DFT results

At the HSE06 level, HfSi in P63/mmc shows a computed electronic band gap of 0.00 eV.
According to HISS+SOC, BaZn4GeSi2 in P4/mmm has a computed electronic band gap of 0.00 eV.
According to GW (G₀W₀@HSE06), zirconium rhodium arsenide (ZrRhAs) in F4̄3m has a computed electronic band gap of 1.94 eV.
At the PBEsol level, Rh₅CuAl₄ intermetallic in P4/mmm shows a computed electronic band gap of 0.00 eV.
According to optB88-vdW, strontium zinc copper germanide (SrZnCuGe₂) in I4̄m2 has a computed electronic band gap of 0.00 eV.
According to HSE06, HfIrCuAl intermetallic in Imm2 has a computed electronic band gap of 0.00 eV.
According to HSE06, scandium hafnium gallium carbide (Sc₂HfGaC) in P4/mmm has a computed electronic band gap of 0.00 eV.
At the DSH level, beryllium cadmium sulfide (BeCd₃S₄) in I4̄2m shows a computed electronic band gap of 3.18 eV.